{"compound": "Sc3Zn4SnSi", "space_group": "P-6", "method": "MS2", "remark": "doubtful: it includes the strain energy of another functional's geometry", "enthalpy of mixing ΔH_mix from the P-62m end members Sc3Zn4Si2 and Sc3Zn4Sn2 [meV atom⁻¹]": 5.188}